Within SevenNet-l3i5 (machine-learned potential), orthorhombic ScZnAlO4 (space group Imma) is found to have a ΔH_f of -2.7 eV atom⁻¹.

C substituting for N in w-BN (space group P63mc) (1 in 18) was studied in MACE-MPA-0 (machine-learned potential), where its substitution energy equals 2.9 eV.

the dhcp K(10-10) surface (4.1 Å thick film) was studied in r2SCAN meta-GGA, where its DOS within ~0.2 eV of E_F equals 0.791 states/eV per atom.

Al2GaPAs2 (space group P1) was studied in DFT (PBE), where its ΔE_mix vs. P3m1 Ga3PAs2 and P3m1 Al3PAs2 equals 2.056 meV/atom.